tetragonal K$_2$Li$_3$Ba$_2$Al$_3$As$_6$ (space group P$\bar{4}$m2, tetragonal) by r²SCAN+rVV10 -> shear modulus 28 GPa, elastic modulus 68 GPa